DFT results

formula, symmetry, system, functional, average volume per atom [Å3/atom]
Li4Cl3Br, No. 65, -1% uniaxial strain along [100], vdW-DF2, 18.8